Calculated properties

## MgZn5O6 [#164]
rigid-ion Morse (force field) results
lowest optical phonon at the zone centre (negative if imaginary): 81.71 cm⁻¹

## MgGeS2 [#166]
PET-OMat-S (machine-learned potential) results
lowest optical phonon at the zone centre (negative if imaginary): 59.06 cm⁻¹